Computed values

PET-OMat-S (machine-learned potential) predicts that La2FeAlO6 (P4/mmm) has an atomic volume of 11.3 A^3/atom. PBEsol predicts that InGa2As3 (P3m1) (at 1.5 GPa) has an atomic volume of 24.0 A^3/atom.